First-principles data

According to HSE06+D3, Sb2Te5O16F8 (P21/c) has a calculated band gap of 3.38 eV.